slab model of the monoclinic ZrO₂ (1̄11) surface (P21/c, free-standing, 2 cation layers), after in-plane lattice relaxation, areas referred to the as-cut slab, bare surfaces; one-shot HSE06 on r²SCAN+rVV10 orbitals and geometries (remark: not checked against measurements; the k-mesh can miss a band edge); electron affinity (from the bulk band edge, mean of both faces): 2.55 eV
a free-standing (001) film of 6 cation layers cut from polar orthorhombic (Pca21) Hf0.5Zr0.5O2, polar axis c, Hf and Zr in alternate planes, with 1 H2O taken up on each face and 1 × (H⁺ taken off on the positive face and H⁺ added on the negative face) per 26 Å² cell; one-shot HSE06 on r²SCAN+rVV10 orbitals and geometries (remark: not checked against measurements; sensitive to the arrangement of H; the k-mesh can miss a band edge); electron affinity (from the bulk band edge, polarization's positive face): 1.78 eV; electron affinity (from the bulk band edge, polarization's negative face): 0.69 eV
free-standing HfO₂ slab (parent phase: polar orthorhombic Pca21, orientation: (010), cation layers: 2), polar axis along c, 2 H₂O adsorbed on each surface per 26 Å² cell; r²SCAN+rVV10 (remark: not checked against measurements; sensitive to the arrangement of H; the k-mesh can miss a band edge); electron affinity (from the bulk band edge, mean of both faces): 2.03 eV